1. Y3CuSnS7 (10-12) surface (P63): r2SCAN (remark: may be polar) surface energy γ 0.72 J m⁻²
2. Pt14CuGe (12-1) surface (P-1): r2SCAN surface energy γ 1.61 J m⁻²
3. RhVO4 (100) surface (I41md): r2SCAN surface energy γ 0.66 J m⁻²
4. CrNb5Se8 (Pm), (001) surface: r2SCAN surface energy γ 0.37 J m⁻²
5. BaYO2 (01-12) surface (R-3m): r²SCAN+rVV10 surface energy γ 0.82 J m⁻²
6. Ir3Si2 (P-3m1), (0001) surface: r2SCAN surface energy γ 2.21 J m⁻²
7. ScAl2Ge2 (0001) surface (P-3m1): r2SCAN surface energy γ 0.85 J m⁻²
8. GaGeSe (0001) surface (R-3m): r²SCAN+rVV10 surface energy γ 0.13 J m⁻²
9. GeSi2O6 (11-1) surface (C2/c): r²SCAN+rVV10 surface energy γ 0.80 J m⁻²
10. L12 NbRu3 (221) surface: r2SCAN surface energy γ 2.68 J m⁻²
11. Mg12Cd5Zn12GeSe30 (100) surface (Cm): r2SCAN surface energy γ 0.35 J m⁻²
12. Lu2Mn2O7 (211) surface (Fd-3m): r2SCAN surface energy γ 1.98 J m⁻²
13. MgTi2O3 (0001) surface (R-3m): r2SCAN surface energy γ 2.20 J m⁻²
14. Ca3Mg21Mn4O32 (001) surface (Cmmm): r²SCAN+U surface energy γ 0.91 J m⁻²
15. Y2Ni12P7 (11-20) surface (P-6), nonmagnetic calculation: r²SCAN+rVV10 surface energy γ 1.91 J m⁻²
16. Ca3Zn2Ta2SiO12 (110) surface (I41/acd): r2SCAN surface energy γ 1.98 J m⁻²
17. potassium beta-alumina (KAl11O17), (0001)-oriented surface: r2SCAN surface energy γ 1.48 J m⁻²
18. La3AsSe3 (R3c), (10-10) surface: r2SCAN surface energy γ 0.78 J m⁻²
19. Gd8AgGa7O24 (P21/m), (011) surface: r2SCAN surface energy γ 1.35 J m⁻²
20. Na2Ca6Mn8Si15H3O42(BO3) (P1), (011)-oriented surface: r²SCAN+U (remark: perhaps lowered by a distortion) surface energy γ 1.06 J m⁻²
21. Bi8Se (01-11) surface (P-3m1): r²SCAN+D4 surface energy γ 0.31 J m⁻²
22. foordite (SnNb2O6), (110)-oriented surface: r2SCAN surface energy γ 0.69 J m⁻²
23. Y4Al2O9 (P21/c), (11-1) surface: r2SCAN surface energy γ 1.38 J m⁻²
24. NaSc6Hf2N9 (R3m), (0001) surface: r2SCAN (remark: may be polar) surface energy γ 0.92 J m⁻²